Calculated properties

r²SCAN+rVV10 run on Mg2I3Cl (C2/m, #12) finished: heat of formation = -1.45 eV per atom